First-principles data

When Zn2VN3 (Cmc21) is calculated with DFT-r2SCAN, the mean electron effective mass is 0.86 m_e.

We ran r²SCAN+rVV10 on rhombohedral CdLaAsI$_{2}$ (#160) and found that its mean electron effective mass is 1.31 m_e.

We ran DFT-r2SCAN on hexagonal Ga$_{2}$SeS (#186) and found that its mean electron effective mass is 0.43 m_e.

When trigonal HgSb$_{2}$O$_{6}$ (#162) is calculated with DFT-r2SCAN, the mean electron effective mass is 0.22 m_e.

We ran DFT-r2SCAN on orthorhombic Ag$_{2}$LiNaO$_{2}$ (#72) and found that its mean electron effective mass is 1.07 m_e.

When cubic SnTiBa$_{2}$O$_{6}$ (#225) is calculated with DFT-r2SCAN, the mean electron effective mass is 3.56 m_e.

We ran DFT-PBE on Rb2SnTe5 (I4/mcm) and found that its mean electron effective mass is 0.47 m_e.

When wolframite-type TaScO$_{4}$ is calculated with DFT-r2SCAN, the mean electron effective mass is 2.37 m_e.

When Sr2PbO4 (Pbam) is calculated with DFT-r2SCAN, the mean electron effective mass is 0.41 m_e.

We ran DFT-r2SCAN on rhombohedral MoMnN$_{2}$ (#160) and found that its mean electron effective mass is 1.33 m_e.

We ran DFT-PBE on Ag2CuTaSe4 (P-42m) and found that its mean electron effective mass is 0.68 m_e.

We ran DFT-r2SCAN on BaLa2MgO5 (Immm) and found that its mean electron effective mass is 0.91 m_e.

We ran r²SCAN+D4 on tetragonal W$_{2}$ZnO$_{5}$Cl$_{4}$ (#119) and found that its mean electron effective mass is 0.28 m_e.

When cubic Sn$_{2}$Rb$_{2}$O$_{3}$ (#221) is calculated with r²SCAN+rVV10, the mean electron effective mass is 0.64 m_e.

We ran r²SCAN+rVV10 on Sn4Se3I2 (P-3m1) and found that its mean electron effective mass is 0.37 m_e.

When BiCl3 (R32) is calculated with r²SCAN+D4, the mean electron effective mass is 0.67 m_e.

When trigonal CdGeTeO$_{6}$ (#149) is calculated with DFT-r2SCAN, the mean electron effective mass is 0.30 m_e.

We ran DFT-r2SCAN on orthorhombic IrPS (#29) and found that its mean electron effective mass is 0.59 m_e.

We ran DFT-r2SCAN on tetragonal ThZn$_{2}$BaO$_{5}$ (#123) and found that its mean electron effective mass is 0.34 m_e.

We ran DFT-r2SCAN on rhombohedral YGeSbO$_{6}$ (#146) and found that its mean electron effective mass is 0.47 m_e.

We ran r²SCAN+rVV10 on rhombohedral CaNaI$_{3}$ (#161) and found that its mean electron effective mass is 0.88 m_e.

When rhombohedral GeSb$_{2}$Se$_{4}$ (#166) is calculated with r²SCAN+rVV10, the mean electron effective mass is 0.19 m_e.

When rhombohedral TaSn$_{2}$AlO$_{6}$ (#146) is calculated with DFT-r2SCAN, the mean electron effective mass is 1.01 m_e.

We ran DFT-r2SCAN on monoclinic ReLi$_{5}$O$_{6}$ (#12) and found that its mean electron effective mass is 1.95 m_e.

When α-SrCN$_{2}$ is calculated with DFT-r2SCAN, the mean electron effective mass is 0.66 m_e.

When orthorhombic K2 O2 Zn1 (Ibam, orthorhombic) is calculated with DFT-r2SCAN, the mean electron effective mass is 0.39 m_e.

We ran r²SCAN+D4 on monoclinic ZnBiAsBr$_{2}$ (#6) and found that its mean electron effective mass is 0.16 m_e.

We ran r²SCAN+rVV10 on trigonal Cd$_{3}$LaTlSe$_{5}$ (#156) and found that its mean electron effective mass is 0.25 m_e.

We ran DFT-r2SCAN on CaSnS2 (I41/amd) and found that its mean electron effective mass is 0.24 m_e.

We ran DFT-r2SCAN on BeGeN2 (Cmmm) and found that its mean electron effective mass is 0.32 m_e.

We ran r²SCAN+D4 on hexagonal MoSeS (#187) and found that its mean electron effective mass is 0.63 m_e.

We ran DFT-r2SCAN on monoclinic WPbBa$_{2}$O$_{6}$ (#12) and found that its mean electron effective mass is 0.66 m_e.